formula	system	functional	remark	result
InGaZnO4 with an amorphous structure	Zn atom (neighbours O at 1.91, 1.98, 1.98 and 2.09 Å; nearest metal Zn at 2.98 Å; 2.79 Å from the defect) at interstitial H (charge +1; as a hydroxyl; nearest metals In at 2.4 Å, In at 2.7 Å, Zn at 2.8 Å, Ga at 2.8 Å and In at 2.9 Å)	r2SCAN ΔSCF	not checked against measurements; a learned potential made the glass; without the cell's charged background, about 0.2 eV higher per unit of positive charge	Zn 2p binding energy relative to the average for zinc in the defect-free film 0.17 eV
MoOCl4 on an amorphous SiO2 film surface with [OH] = 4.1 nm⁻²	not dissociated, surface concentration 0.69E14 cm-2	RPBE-D3//r2SCAN+rVV10	the same calculation in r2SCAN+rVV10 missed its lab check; one small patch, and a learned potential made the glass; the surface is metastable, as it has a lower form	electronic adsorption energy ΔE_ads, exothermic negative -0.77 eV